ωB97X-D3(BJ) predicts that gaseous NbCl5(OH2)⁻ (doublet, anion of: aquapentachloroniobium) has a zero-point energy of 0.857 eV.

PBEsol + non-self-consistent spin-orbit coupling on rescaled r2SCAN geometries gives a freestanding NW (wire axis ∥ [10-10], D = 0.83 nm) of hexagonal WC [#187] (wire stoichiometry W13C13, 26 atoms in the 1D unit cell) (remark: run without spin, though it may be magnetic) a density of states at the Fermi level of 0.616 states/(eV atom).

transition-state theory on r2SCAN+rVV10 predicts that MoO2Cl2 adsorbed on a full inhibitor layer of butylphosphonic acid (bound by BuPO3H2 + OH* → PC4H10O3* + H2O; 4.5 per nm²) on hydroxylated m-ZrO2(-111) with 4.5 bridging OH/nm² (A = 1.33 nm² per cell) (remark: not checked against measurements; the reference layer relaxed to a lower form; with estimated vibrations) has a log10 of the rate constant of molecular desorption in s⁻¹ (250 °C) of 12.8.

DFT-HSE06 predicts that one H atom captured in an O vacancy in a-InGaZnO_x (In:Ga:Zn = 4:1:1) (mean over 3 sites in a 3 In + 1 Ga environment) (remark: a learned potential made the glass; not checked against measurements) has a reaction energy per H of filling the vacancy from H2 gas (negative if favourable) (charge +2 when empty and +1 when filled, Fermi level at the conduction band minimum) of 0.03 eV.

HSE06 ΔSCF on r2SCAN+rVV10 geometries gives a surface Zn atom (bonded to 3 O, and to N of the adsorbate; 0.2 Å above the adsorbate-free surface's top heavy atom) beside the adsorbed product of the step Hf(NMe2)3* → Hf(NMe2)2* + NMe2* (earlier: Hf(NMe2)4 dissociates at its bond to NMe2) on ZnO(10-10) (wurtzite, clean surface) (adsorption density 0.75 nm⁻²) (remark: its lab check passed, but had no case like this; its calibration, in a metal, may not carry over; the product may have lower forms) a core-level Zn 2p3/2 binding energy (from the vacuum level of the adsorbate-free surface, calibrated to one measured line) of 1027.05 eV.

DFT-HSE06 gives a substitutional phosphorus impurity at the oxygen site in monoclinic HfO2 [#14] (O site, CN = 3 (Hf), d_avg = 2.08 Å, M = 0 μB (q = +1), 1 μB (q = 0)) (remark: it has rearranged away from the named sites; a lower electronic state was found; one charge is never the lowest (negative U); other motions may carry the capture; the carrier changes its orbital on the way; the host also self-traps holes; such barriers missed their lab check, and real ones can be far lower) a Marcus capture barrier (hole capture at charge 0) of 0.39 eV.

r2SCAN+rVV10 predicts that polar o-Hf0.5Zr0.5O2 with 18.8% of the cations replaced by Y and 4.69% of the O sites left vacant as compensation (zero stress, single Hf13Zr13Y6O61 SQS, single domain, axis 1 ∥ long axis, axis 3 ∥ P (fluorite reference)) (remark: the polar phase is strongly distorted; a more distorted form of the stress-free polar phase is lower) has a clamped-ion elastic constant C33 of 419 GPa.

r2SCAN + dilute-defect thermodynamics gives a lutetium-on-silicon antisite defect in orthorhombic LuSi [#63] (remark: not checked against measurements) an effective (Arrhenius) formation energy at 300 °C (stoichiometric crystal) of 4.56 eV, an effective (Arrhenius) formation energy at 300 °C (0.2 at.% excess Lu) of 0.34 eV and an effective (Arrhenius) formation energy at 300 °C (0.2 at.% excess Si) of 7.46 eV.

transition-state theory on r2SCAN+rVV10 gives the reaction O-H* + MoF6 → O-MoF5* + HF at a full inhibitor layer of acetic acid (bound by AcOH + OH* → C2H3O2* + H2O; 5.4 per nm²), less one molecule per cell, on amorphous Al2O3 with 7.2 OH per nm² (1.11 nm² cell, gas at 10 Pa) (remark: not checked against measurements; one patch of a glass that a learned potential made; the reference layer relaxed to a lower form; the slab has a lower form; with estimated vibrations) a Arrhenius activation energy of the reaction from the adsorbed state (400 °C) of 1.53 eV, a log10 of the prefactor of the reaction from the adsorbed state in s⁻¹ (400 °C) of 10.3, a log10 of the rate constant of the reaction from the adsorbed state in s⁻¹ (400 °C) of -1.2, a log10 of the reverse rate constant in s⁻¹ (400 °C) of 2.7 and a log10 of the reaction probability per collision (400 °C) of -13.4.

r2SCAN ΔSCF on r2SCAN+rVV10 geometries predicts that a C atom (bonded to 2 N, and to Si of the surface) of intact adsorbed 1,3-dimethylimidazol-2-ylidene on Si0.5Ge0.5(100)-(2×1), with one H on each dimer atom (coverage 0.82 per nm²) (remark: one random arrangement of the alloy; at best metastable, as a reacted form is lower; a bond of the surface opens; less sure, as electrons probably drifted into a level that the hole pulls down) has a core-level C 1s binding energy (from the vacuum level of the adsorbate-free surface, calibrated to one measured line) of 291.80 eV.

DFT-r2SCAN gives C54 TiSi2(001) with one adsorbed C atom per cell (157 Å² surface cell, with a the shortest axis and c the longest) (remark: the bare face reconstructs in this cell) a mean Si-C bond length between added atoms and the substrate of 1.78 Å and a mean Ti-C bond length between added atoms and the substrate of 2.31 Å.

DFT-HSE06 predicts that the vacancy in diamond cubic Si [#227] (spin-polarized, total moment 0 μB at charge state +2 and 1 μB at charge state +1) (remark: may be wrong, to judge by measurements) has a transition level above valence band (+2/+1) of 0.08 eV and a transition level below conduction band (+2/+1) of 1.06 eV.

DFT-r2SCAN gives amorphous La2Si2O7 with one added Li atom (+1 charge state, average over supercells) (remark: a learned potential made the glass) a Bader charge of Li (at the transition state of migration) of 0.90 e, a net spin moment (at the transition state of migration) of 0 μB, a distance from Li to its nearest atom (at the transition state of migration) of 1.81 Å and a strain energy of the glass (at the transition state of migration) of 0.80 eV.

DFT-r2SCAN gives an In atom (bonded to 6 O; 3.39 Å from the defect) at interstitial H (charge -1; as H on metal; nearest metals In at 1.8 Å, In at 1.9 Å, Zn at 2.6 Å, Ga at 2.8 Å and In at 3.4 Å) in low-density a-InGaZnO4 model with ρ = 5.24 g·cm⁻³ (remark: such values missed their lab check, which had only other elements; a learned potential made the glass; usually not the lowest form at this charge; includes a lasting rearrangement of the glass) a quadrupole coupling C_Q of ¹¹⁵In of 79 MHz and a field-gradient asymmetry η of 0.66.

DFT-r2SCAN gives Va(Ir)-mediated Al(Ir) diffusion in fcc Ir [#225] (path: the lowest for long-range travel) a migration barrier of 2.39 eV.

transition-state theory on optB88-vdW//r2SCAN+rVV10 (no better than guessing on published processes) predicts that the initial uptake of tetrakis(tert-butoxo)hafnium after the inhibitor (dimethylamino)trimethylsilane (100 Pa; a full layer wherever it stays) on bare Cu(111) vs. a-HfO2 (6.7 OH/nm²) (precursor partial pressure 10 Pa) (remark: r2SCAN+rVV10 missed its lab check on sticking probabilities; first steps on ideal surfaces, not a film's selectivity; one patch of a glass that a learned potential made; the limits are for a further step that takes 1 s or no time; this approach missed its lab check on selectivity; uptake on HfO2 is rough) has a lower limit of log10 of the uptake rate on Cu(111) over that on HfO2 (250 °C) of 7.6 and a upper limit of log10 of the uptake rate on Cu(111) over that on HfO2 (250 °C) of 10.6.

ωB97M-V//ωB97X-D3(BJ) predicts that the gas-phase dissociation BMe(OH2)⁺ → BMe + H2O⁺ (remark: not checked against measurements) has a dissociation energy at 0 K of 6.15 eV.

PBE0-D3(BJ) gives the gas-phase reaction Sc(SH)3 → Sc(SH)2 + SH a Sc-S distance to the leaving ligand in the reactant of 2.382 Å, a total Wiberg-Mayer bond order to the leaving ligand of 0.99, a relaxed force constant of the bond that breaks of 173 N/m, a Bader charge on the leaving ligand in the reactant of -0.63 e and an electronic dissociation energy to unrelaxed fragments of 397 kJ/mol.

ωB97X-D3(BJ) gives the reactant-side complex (gas-phase ligand exchange, MoF6 + AlH3 → MoHF5 + AlH2F) (spin multiplicity 1) a Mo-F distance (bond that the reaction breaks) of 1.88 Å, a Mo-F Mayer bond order (bond that the reaction breaks) of 0.68, a Al-H distance (bond that the reaction breaks) of 1.59 Å, a Al-H Mayer bond order (bond that the reaction breaks) of 0.95, a Mo-H distance (bond that the reaction forms) of 3.72 Å and a Mo-H Mayer bond order (bond that the reaction forms) of 0.00.

ωB97X-D3(BJ) gives gaseous ZrCl3(OSiMe3)⁺ (doublet, cation of: trichloro(trimethylsiloxo)zirconium) a largest Cl-Zr-O angle of 109 degrees.

ωB97X-D3(BJ) predicts that gaseous Te(NH2)⁺ (triplet, cation of: amidotellurium) (remark: a ground state's spin is unsure) has a zero-point energy of 0.656 eV.

ωB97M-V/SMD//B3LYP-D4 predicts that the aqueous cleavage of the Ga-O bond of Ga(OH)2(H2O)-OSi(OH)3 (a cluster model of a silicate of Ga) by acid hydrolysis with H3O⁺ (hydrolysis reaction, 3 additional explicit waters, etchant concentration 1 mol/L) (remark: this method missed its lab check; the change with temperature is unreliable; the metal has fewer neighbors than in many solids, so may react far more easily than its film; the metal may hold too few waters; ωB97M-V's barriers on metals are below measured ones; forms with a further bridge, which can be much lower, were left out) has a Gibbs energy barrier at 80 °C (largest rise from the reactants or any minimum reached first) of 35.4 kJ/mol, a log10 of the Eyring rate per bond in s⁻¹ (80 °C, 1 mol/L of etchant) of 7.6, a Gibbs energy barrier at 160 °C (largest rise from the reactants or any minimum reached first) of 54.5 kJ/mol and a log10 of the Eyring rate per bond in s⁻¹ (160 °C, 1 mol/L of etchant) of 6.4.

r2SCAN+rVV10 with PBEsol's Born charges and ε∞ predicts that C-substituted perovskite SrTiO3 (1 C on Ti sites per 8 formula units) (stress-free, space group P1, pseudocubic axes a ≤ b ≤ c, single domain at 0 K and fixed strain) (remark: this method missed its lab check; the cell is polar, so this may be a frozen ferroelectric's response; omits the quantum motion that keeps real SrTiO3 non-polar) has a permittivity between fields of ±1 MV/cm (along b) of 105, a polarization induced by 1 MV/cm (along b, in the stiffer sense) of 7.16 μC/cm², an energy density stored at 1 MV/cm (along b, in the stiffer sense) of 3.25 J/cm³, a polarization induced by 1 MV/cm (along b, in the softer sense) of 11.34 μC/cm² and an energy density stored at 1 MV/cm (along b, in the softer sense) of 5.21 J/cm³.

DFT-r2SCAN gives a substitutional oxygen impurity complexed with a substitutional tin impurity in cubic diamond (C) (charge state -2) (remark: such values missed their lab check) an initial-state C 1s binding-energy shift from the perfect crystal (one atom 2.8 Å from the defect's centre, the highest in value of 3 sorts there) of -1.69 eV, an initial-state C 1s binding-energy shift from the perfect crystal (one atom 3.1 Å from the defect's centre, the lower in value of 2 sorts there) of -1.47 eV and an initial-state C 1s binding-energy shift from the perfect crystal (mean over 2 atoms 3.1 Å from the defect's centre, the higher in value of 2 sorts there) of -1.32 eV.